Computed values

At the DFT (r2SCAN) level, Tl2BaTiF8 in P2/m shows an electron effective mass of 17.00 m_e.
At the DFT (r2SCAN) level, PrHf3F15 in R3m, #160 shows an electron effective mass of 13.00 m_e.
At the DFT (r2SCAN) level, olivine-type Mg2SiSe4 shows an electron effective mass of 0.48 m_e.
According to r2SCAN+rVV10, Na2HgSnCl6 in R3, #146 has an electron effective mass of 0.94 m_e.